Simulation summary

According to transition-state theory on optB88-vdW//r2SCAN+rVV10, the reaction CHO2* + H2O → HCOOH + OH* at a full inhibitor layer of HCOOH (bound by HCOOH → CHO2* + ½ H2; 7.4 per nm²) on bare W(110) (1.48 nm² cell, gas at 10 Pa) (remark: r2SCAN+rVV10 missed its lab check on layers' densities and losses; the loss may only thin the layer) has a log10 of the site-normalised net rate (s⁻¹) at 150 °C, parallel reactions not considered of -7.7, a log10 of the site-normalised net rate (s⁻¹) at 250 °C, parallel reactions not considered of -5.0, a log10 of the site-normalised net rate (s⁻¹) at 350 °C, parallel reactions not considered of -3.1 and a log10 of the site-normalised net rate (s⁻¹) at 450 °C, parallel reactions not considered of -1.8.
According to transition-state theory on r2SCAN+rVV10, the reaction SiH2(NEt2)2 → C8H21N2Si* + H* (by C-H scission; SiH2(NEt2)2 = bis(diethylamino)silane) at a full inhibitor layer of butanethiol (bound by BuSH → C4H9S* + ½ H2; 6.1 per nm²) on bare Cu(111) surface (at a gas pressure of 10 Pa, in a 1.48 nm² simulation cell) (remark: not checked against measurements; a surface atom is drawn up, over an unknown barrier; from a constrained structure, not a true saddle; the final products' energy is unknown; with estimated vibrations) has a log10 of the site-normalised net rate (s⁻¹) at 150 °C, parallel reactions not considered of -38.2, a log10 of the site-normalised net rate (s⁻¹) at 250 °C, parallel reactions not considered of -31.4 and a log10 of the site-normalised net rate (s⁻¹) at 350 °C, parallel reactions not considered of -26.8.
At the transition-state theory on r2SCAN+rVV10 level, the reaction C2H5S2* → C2H4 + HS* + S* at a full inhibitor layer of 1,2-ethanedithiol (bound by ethanedithiol → C2H5S2* + ½ H2; 3.4 per nm²) on clean TiN(100) (1.78 nm² supercell) (remark: this method missed its lab check on layers' densities and losses; a structure isn't fully relaxed; faster ways of decomposing weren't searched; other bonds change too; the product can fall back, so it assumes a further step that takes 1 s; the products may lie far above their lowest places; the reference surface relaxed to a lower form; with estimated vibrations) shows a log10 of the site-normalised net rate (s⁻¹) at 150 °C, parallel reactions not considered of -5.1, a log10 of the site-normalised net rate (s⁻¹) at 250 °C, parallel reactions not considered of -2.0, a log10 of the site-normalised net rate (s⁻¹) at 350 °C, parallel reactions not considered of -1.4 and a log10 of the site-normalised net rate (s⁻¹) at 450 °C, parallel reactions not considered of -1.0.
At the transition-state theory on ωB97M-V//r2SCAN+rVV10 level, the reaction O-[C3H9Si]* + SiH2I2 → O-SiH2I* + [C3H9Si]I at a full inhibitor layer of (dimethylamino)trimethylsilane (bound by SiMe3(NMe2) + H* → SiC3H9* + C2H7N; 2.8 per nm²), less one molecule per cell, on amorphous SiO2 with 4.1 OH per nm² (1.45 nm² cell, gas at 10 Pa) (remark: not checked against measurements; one patch of a glass that a learned potential made; the slab has a lower form; with estimated vibrations) shows a log10 of the site-normalised net rate (s⁻¹) at 250 °C, parallel reactions not considered of -18.4, a log10 of the site-normalised net rate (s⁻¹) at 400 °C, parallel reactions not considered of -14.5 and a log10 of the site-normalised net rate (s⁻¹) at 550 °C, parallel reactions not considered of -12.0.
According to transition-state theory on optB88-vdW//r2SCAN+rVV10, the reaction O-[C3H9Si]* + MoCl5 → O-MoCl4* + [C3H9Si]Cl at a full inhibitor layer of (dimethylamino)trimethylsilane (bound by SiMe3(NMe2) + H* → SiC3H9* + C2H7N; 2.3 per nm²), less one molecule per cell, on hydroxylated rutile SnO₂(110), with 4.7 terminal OH and 4.7 bridging OH per nm² (at a gas pressure of 10 Pa, in a 1.29 nm² simulation cell) (remark: not checked against measurements; a higher saddle may lie on the way; an unconfirmed saddle; sensitive to the slab's thickness; with estimated vibrations) has a log10 of the site-normalised net rate (s⁻¹) at 250 °C, parallel reactions not considered of -23.2, a log10 of the site-normalised net rate (s⁻¹) at 400 °C, parallel reactions not considered of -17.7 and a log10 of the site-normalised net rate (s⁻¹) at 550 °C, parallel reactions not considered of -14.6.
At the transition-state theory on r2SCAN+rVV10 level, the reaction Hf(NMe2)4 → C8H23HfN4* + H* (by C-H scission; Hf(NMe2)4 = tetrakis(dimethylamido)hafnium) at a full inhibitor layer of (dimethylamino)trimethylsilane (bound by SiMe3(NMe2) → SiC5H14N* + ½ H2; 2.2 per nm²) on bare Ru(10-10) surface (at a gas pressure of 10 Pa, in a 0.92 nm² simulation cell) (remark: not checked against measurements; assumes that the H is carried off; crowded by its periodic images; its electronic state is in doubt; r2SCAN+rVV10's magnetism here may be an artefact; with estimated vibrations) shows a log10 of the site-normalised net rate (s⁻¹) at 150 °C, parallel reactions not considered of -2.3, a log10 of the site-normalised net rate (s⁻¹) at 250 °C, parallel reactions not considered of -3.2 and a log10 of the site-normalised net rate (s⁻¹) at 350 °C, parallel reactions not considered of -3.8.
At the transition-state theory on rev-vdW-DF2//r2SCAN+rVV10 level, the reaction [C4H7O]* + MoF6 → F* + [C4H7O]MoF5* at a full inhibitor layer of butanal (bound by butanal → C4H7O* + ½ H2; 5.9 per nm²) on bare Mo(110) surface (at a gas pressure of 10 Pa, in a 1.54 nm² simulation cell) (remark: not checked against measurements; each molecule is taken to wait as the bound ion; from a constrained structure, not a true saddle; other bonds change too; the adsorbed precursor is ionized, so this holds only at about one per cell; the product can fall back, so it assumes a further step that takes 1 s; the top may be a constrained point on the way into the layer; with estimated vibrations) shows a log10 of the site-normalised net rate (s⁻¹) at 250 °C, parallel reactions not considered of -10.3, a log10 of the site-normalised net rate (s⁻¹) at 400 °C, parallel reactions not considered of -10.3 and a log10 of the site-normalised net rate (s⁻¹) at 550 °C, parallel reactions not considered of -10.7.
According to transition-state theory on r2SCAN+rVV10, the reaction O-H* + HfI4 → O-HfI3* + HI at a full inhibitor layer of (dimethylamino)trimethylsilane (bound by SiMe3(NMe2) + H* → SiC3H9* + C2H7N; 2.5 per nm²), less one molecule per cell, on OH-terminated amorphous HfO₂ (6.7 OH nm⁻²) (at a gas pressure of 10 Pa, in a 1.19 nm² simulation cell) (remark: not checked against measurements; a higher saddle may lie on the way; a lower path may exist; from a constrained structure, not a true saddle; one patch of a glass that a learned potential made; the rate leaves out the wait in a deeper state, so may be far too fast; the top may be a constrained point on the way into the layer; with estimated vibrations) has a log10 of the site-normalised net rate (s⁻¹) at 150 °C, parallel reactions not considered of 0.9.
At the transition-state theory on optB88-vdW//r2SCAN+rVV10 level, the reaction C6H6N* + H* → aniline at a full inhibitor layer of aniline (bound by aniline + OH* → C6H6N* + H2O; 4.9 per nm²) on wurtzite ZnO(0001) surface hydroxylated with 5.6 OH/nm² at bridging sites (1.44 nm² supercell) (remark: r2SCAN+rVV10 missed its lab check on layers' densities and losses; the initial surface has a lower form; the loss may only thin the layer; the polar slab has an unscreened field) shows a log10 of the site-normalised net rate (s⁻¹) at 150 °C, parallel reactions not considered of -5.7, a log10 of the site-normalised net rate (s⁻¹) at 250 °C, parallel reactions not considered of -2.2, a log10 of the site-normalised net rate (s⁻¹) at 350 °C, parallel reactions not considered of 0.3 and a log10 of the site-normalised net rate (s⁻¹) at 450 °C, parallel reactions not considered of 2.0.
According to transition-state theory on optB88-vdW//r2SCAN+rVV10, the reaction MoCl5 → MoCl4* + Cl* at a full inhibitor layer of aniline (bound by aniline + OH* → C6H6N* + H2O; 3.3 per nm²), less one molecule per cell, on hexagonal La₂O₃(0001) surface with a hydroxyl density of 10.0 OH/nm² (at a gas pressure of 10 Pa, in a 1.20 nm² simulation cell) (remark: not checked against measurements; a product has no bond to the surface, and might desorb; a surface atom is drawn up, over an unknown barrier; from a constrained structure, not a true saddle; other bonds change too; the adsorbed precursor is ionized, so this holds only at about one per cell; the slab has a lower form; the surface has many forms, and lower ones may exist; with estimated vibrations) has a log10 of the site-normalised net rate (s⁻¹) at 250 °C, parallel reactions not considered of 4.1, a log10 of the site-normalised net rate (s⁻¹) at 400 °C, parallel reactions not considered of 4.1 and a log10 of the site-normalised net rate (s⁻¹) at 550 °C, parallel reactions not considered of 4.0.
According to transition-state theory on r2SCAN+rVV10, the reaction Ru(dmpd)* + H2 → RuH* + Hdmpd on Cu2O(100) with 5.6 bridging OH per nm² (a model of copper's native oxide), carrying the product of O-H* + Ru(dmpd)2 → O-Ru(dmpd)* + Hdmpd (1.43 nm² cell, gas at 10 Pa) (remark: not checked against measurements; a bond of the adsorbed molecule is much longer than in the gas; a spin crossing wasn't calculated; the precursor's own reaction is doubtful; the product can fall back, so it assumes a further step that takes 1 s; the reference surface relaxed to a lower form) has a log10 of the site-normalised net rate (s⁻¹) at 150 °C, parallel reactions not considered of -7.9, a log10 of the site-normalised net rate (s⁻¹) at 250 °C, parallel reactions not considered of -8.4, a log10 of the site-normalised net rate (s⁻¹) at 350 °C, parallel reactions not considered of -8.4 and a log10 of the site-normalised net rate (s⁻¹) at 450 °C, parallel reactions not considered of -6.0.
According to transition-state theory on r2SCAN+rVV10, the reaction HfCl4 → HfCl4* (between the inhibitors) at a full inhibitor layer of (dimethylamino)trimethylsilane (bound by SiMe3(NMe2) → SiC5H14N* + ½ H2; 2.0 per nm²) on bare Rh(111) surface (at a gas pressure of 10 Pa, in a 0.99 nm² simulation cell) (remark: not checked against measurements; from a constrained structure, not a true saddle; r2SCAN+rVV10's magnetism here may be an artefact; the inhibitors move aside, over an unknown barrier; the top may be a constrained point on the way into the layer; with estimated vibrations) has a log10 of the site-normalised net rate (s⁻¹) at 150 °C, parallel reactions not considered of 1.2, a log10 of the site-normalised net rate (s⁻¹) at 250 °C, parallel reactions not considered of 1.0 and a log10 of the site-normalised net rate (s⁻¹) at 350 °C, parallel reactions not considered of 0.7.
According to transition-state theory on r2SCAN+rVV10, the reaction Ru(acac)2(CO)2 → RuC12H14O6* (in which the surface's Si-N bond parts; Ru(acac)2(CO)2 = bis(acetylacetonato)dicarbonylruthenium) on a-Si₃N₄ surface bearing 4.3 NH₂ groups and 4.3 NH groups per nm² (at a gas pressure of 10 Pa, in a 2.33 nm² simulation cell) (remark: this method missed its lab check on sticking probabilities; its edge-sharing tetrahedra may be unusually reactive; one patch of a glass that a learned potential made; the product can fall back, so it assumes a further step that takes 1 s; the slab has a lower form) has a log10 of the site-normalised net rate (s⁻¹) at 150 °C, parallel reactions not considered of -10.2, a log10 of the site-normalised net rate (s⁻¹) at 250 °C, parallel reactions not considered of -9.6, a log10 of the site-normalised net rate (s⁻¹) at 350 °C, parallel reactions not considered of -10.5 and a log10 of the site-normalised net rate (s⁻¹) at 450 °C, parallel reactions not considered of -11.3.
According to transition-state theory on rev-vdW-DF2//r2SCAN+rVV10, the reaction Ge-H* + Ru(EtCp)2 → Ge-Ru(EtCp)* + EtCpH (Ru(EtCp)2 = bis(ethylcyclopentadienyl)ruthenium) at a full inhibitor layer of (dimethylamino)trimethylsilane (bound by SiMe3(NMe2) + H* → SiC3H9* + C2H7N; 3.3 per nm²) on Si₀.₅Ge₀.₅(100) with Si-OH and Ge-H on every dimer, zigzagging between the two sides of the row (at a gas pressure of 10 Pa, in a 1.22 nm² simulation cell) (remark: not checked against measurements; a structure isn't fully relaxed; from a constrained structure, not a true saddle; one random arrangement of the alloy; the final products' energy is unknown; with estimated vibrations) has a log10 of the site-normalised net rate (s⁻¹) at 150 °C, parallel reactions not considered of -74.2, a log10 of the site-normalised net rate (s⁻¹) at 250 °C, parallel reactions not considered of -60.2 and a log10 of the site-normalised net rate (s⁻¹) at 350 °C, parallel reactions not considered of -50.6.
At the transition-state theory on rev-vdW-DF2//r2SCAN+rVV10 level, the reaction MoOF3* + H2 → MoHOF2* + HF on amorphous MoO₃ (OH coverage 4.1 nm⁻²) as native molybdenum oxide, functionalized via O-H* + MoOF₄ → O-MoOF₃* + HF (at a gas pressure of 10 Pa, in a 1.46 nm² simulation cell) (remark: not checked against measurements; from a constrained structure, not a true saddle; one patch of a glass that a learned potential made; the precursor's own reaction is doubtful; with estimated vibrations) shows a log10 of the site-normalised net rate (s⁻¹) at 150 °C, parallel reactions not considered of -12.6, a log10 of the site-normalised net rate (s⁻¹) at 250 °C, parallel reactions not considered of -9.5, a log10 of the site-normalised net rate (s⁻¹) at 350 °C, parallel reactions not considered of -7.3 and a log10 of the site-normalised net rate (s⁻¹) at 450 °C, parallel reactions not considered of -5.7.
At the transition-state theory on rev-vdW-DF2//r2SCAN+rVV10 level, the reaction MoCl5 → MoCl4* + Cl* at a full inhibitor layer of bis(dimethylamino)dimethylsilane (bound by SiMe2(NMe2)2 → SiC4H12N* + C2H6N*; 1.3 per nm²), less one molecule per cell, on bare (001) face of TiSi₂ in the C54 structure (Strukturbericht notation) (at a gas pressure of 10 Pa, in a 1.57 nm² simulation cell) (remark: not checked against measurements; its electronic state is in doubt; the product can fall back, so it assumes a further step that takes 1 s; the slab has a lower form; with estimated vibrations) shows a log10 of the site-normalised net rate (s⁻¹) at 250 °C, parallel reactions not considered of 3.0, a log10 of the site-normalised net rate (s⁻¹) at 400 °C, parallel reactions not considered of 2.8 and a log10 of the site-normalised net rate (s⁻¹) at 550 °C, parallel reactions not considered of 2.6.
According to transition-state theory on optB88-vdW//r2SCAN+rVV10, the reaction MoCl5 → MoCl4* + Cl* at a full inhibitor layer of butylphosphonic acid (bound by BuPO3H2 → PC4H10O3* + ½ H2; 5.2 per nm²) on bare c-TaN(100) (distorted) (at a gas pressure of 10 Pa, in a 1.54 nm² simulation cell) (remark: not checked against measurements; a structure isn't fully relaxed; each molecule is taken to wait as the bound ion; from a constrained structure, not a true saddle; its electronic state is in doubt; the adsorbed precursor is ionized, so this holds only at about one per cell; the final products' energy is unknown; the ideal slab's distortion is peculiar to this cell; with estimated vibrations) has a log10 of the site-normalised net rate (s⁻¹) at 250 °C, parallel reactions not considered of -44.8, a log10 of the site-normalised net rate (s⁻¹) at 400 °C, parallel reactions not considered of -32.5 and a log10 of the site-normalised net rate (s⁻¹) at 550 °C, parallel reactions not considered of -26.1.
At the transition-state theory on r2SCAN+rVV10 level, the reaction MoOF3* + H2 → MoHF3(OH)* on amorphous Al₂O₃ with 7.2 OH per nm², carrying the product of O-H* + MoOF₄ → O-MoOF₃* + HF (at a gas pressure of 10 Pa, in a 1.11 nm² simulation cell) (remark: not checked against measurements; a lower path may exist; one patch of a glass that a learned potential made; the product can fall back, so it assumes a further step that takes 1 s; the slab has a lower form; with estimated vibrations) shows a log10 of the site-normalised net rate (s⁻¹) at 150 °C, parallel reactions not considered of -23.6, a log10 of the site-normalised net rate (s⁻¹) at 250 °C, parallel reactions not considered of -21.3, a log10 of the site-normalised net rate (s⁻¹) at 350 °C, parallel reactions not considered of -19.8 and a log10 of the site-normalised net rate (s⁻¹) at 450 °C, parallel reactions not considered of -18.7.
According to transition-state theory on rev-vdW-DF2//r2SCAN+rVV10, the reaction Ru(EtCp)2 → C14H17Ru* + H* (by C-H scission, and then H2O leaves to the gas; Ru(EtCp)2 = bis(ethylcyclopentadienyl)ruthenium) at a full inhibitor layer of 3-hexyne (bound by hexyne + H* → C6H11*; 2.8 per nm²), less one molecule per cell, on native oxide of Co metal (wurtzite CoO(0001) model, 5.7 bridging OH groups per nm²) (at a gas pressure of 10 Pa, in a 1.40 nm² simulation cell) (remark: not checked against measurements; this method nearly closes the oxide's gap; with estimated vibrations) has a log10 of the site-normalised net rate (s⁻¹) at 150 °C, parallel reactions not considered of -11.2, a log10 of the site-normalised net rate (s⁻¹) at 250 °C, parallel reactions not considered of -8.8 and a log10 of the site-normalised net rate (s⁻¹) at 350 °C, parallel reactions not considered of -7.5.
According to transition-state theory on optB88-vdW//r2SCAN+rVV10, the reaction O-H* + Zr(NMe2)4 → O-Zr(NMe2)3* + HNMe2 (Zr(NMe2)4 = tetrakis(dimethylamido)zirconium) on disordered RuO₂ on Ru(0001) with an OH density of 3.8 nm⁻² (ruthenium native-oxide model) (at a gas pressure of 10 Pa, in a 1.57 nm² simulation cell) (remark: r2SCAN+rVV10 missed its lab check on sticking probabilities; includes a change of the surface's moments; includes a rearrangement of the surface; its electronic state is in doubt; one patch of a glass that a learned potential made) has a log10 of the site-normalised net rate (s⁻¹) at 150 °C, parallel reactions not considered of 4.2, a log10 of the site-normalised net rate (s⁻¹) at 250 °C, parallel reactions not considered of 4.1, a log10 of the site-normalised net rate (s⁻¹) at 350 °C, parallel reactions not considered of 4.1 and a log10 of the site-normalised net rate (s⁻¹) at 450 °C, parallel reactions not considered of 4.1.